- monoclinic Tl2Hg2PtBr8 (space group C2/m): r²SCAN+rVV10 average partial charge on thallium by Bader partitioning 0.72 e, average partial charge on mercury by Bader partitioning 0.71 e, average partial charge on platinum by Bader partitioning 0.33 e, average partial charge on bromine by Bader partitioning -0.40 e